With DFT-PBEsol, we obtain for Cu2AgAl (P-3m1) an incompressibility of 130 GPa.